1. clean (111) surface of Cu2O, surface Cu atom (bonded to O, and to C of the adsorbate; 0.5 Å below the adsorbate-free surface's top heavy atom) beside intact adsorbed hexafluoroacetylacetone (enol), areal coverage of 0.81 per square nanometer: HSE06 ΔSCF on r2SCAN+rVV10 geometries (remark: its lab check passed, but had no case like this; another termination may be more stable; the surface is metastable, as it has a lower form; includes a rearrangement of the slab; at best metastable, as a reacted form is lower; less sure for a transition metal in a compound) ΔBE(Cu 2p3/2) vs. the substrate peak 0.42 eV